r2SCAN+rVV10 shifted to the HSE06 gap run on CdCaBr4 (space group C2/m) finished: direct-transition absorption onset at α = 1 × 10⁴ cm⁻¹ = 4.35 eV, calculated absorption onset relative to the band gap = 0.12 eV, direct-transition absorption onset at α = 10 × 10⁴ cm⁻¹ = 5.11 eV, linear absorption coefficient (direct transitions, 589 nm) = 0.00 per μm, limiting efficiency of a 0.5-micrometre-thick solar cell based on the direct absorption spectrum = 0.0 %
r2SCAN+rVV10 run on C7H8ClNO6 (space group P-1) finished: electron density-of-states effective mass = 3.6 m0, conduction band effective density of states Nc at 300 K = 1.7e+20 cm⁻³, energy separation between the two lowest conduction bands = 0.01 eV, mh = 7.0 m0, effective hole mass for density of states calculations = 6.6 m0, effective density of states in the valence band at 300 K = 4.3e+20 cm⁻³
r2SCAN+U run on PuEuF6 (space group R-3m) finished: worst-axis resistivity scaling figure of merit ρ0 × λ = 94.7 ×10⁻¹⁶ Ω m², degree of spin polarization of the current = 100 %
r2SCAN+U run on GaMnBiO5 (space group Pbam) finished: shortest Ga–O bond length = 1.90 angstrom, shortest Mn–O bond length = 1.90 angstrom, shortest Bi–O bond length = 2.37 angstrom
r²SCAN run on FePd4PtP (space group P4/mmm) finished: magnetic moment per atom = 0.0 μ_B/atom
r²SCAN run on GaAuAgMg (space group F-43m) finished: bulk modulus B = 95 GPa
r²SCAN run on Sn3Rh4Mg (space group I4/mmm) finished: CIELAB lightness = 74, color coordinate a* = -1, colour coordinate b* = 1, C* = 1
r²SCAN run on Ru5Hf4Sc (space group P4/mmm) finished: average volume per atom = 17 A^3/atom
r2SCAN+U run on TiLiSi2O6 (space group C2/c) finished: elastic stiffness constant C11 = 173 GPa, elastic stiffness constant C12 = 96.4 GPa, elastic stiffness constant C13 = 62.2 GPa, elastic stiffness constant C22 = 186 GPa, elastic stiffness constant C23 = 76.3 GPa, elastic stiffness constant C33 = 298 GPa
r2SCAN+rVV10 run on TaPbRbS4 (space group P2_1/m) finished: shortest Ta–S bond length = 2.27 angstrom, shortest Pb–S bond length = 2.92 angstrom, shortest Rb–S bond length = 3.31 angstrom
r²SCAN run on GaNi5Sc2B2 (space group P4/mbm) finished: plasma energy = 3.71 eV, rms electron group velocity at EF = 3.09 ×10⁵ m/s, product of electrical resistivity ρ and carrier mean free path λ = 12.1 ×10⁻¹⁶ Ω m², min. plasma freq. = 3.07 eV, ωp,max = 4.73 eV, ρλ along the most favorable axis = 8.48 ×10⁻¹⁶ Ω m²
r2SCAN+U shifted to the HSE06 gap run on NaCoZr2F11 (space group C2/m) finished: refractive index extrapolated to infinite wavelength = 1.49, electronic dielectric constant = 2.22, refractive index at 589 nm = 1.50, double refraction at long wavelengths = 0.031, optical anisotropy Δn (589 nm) = 0.033, V-number = 68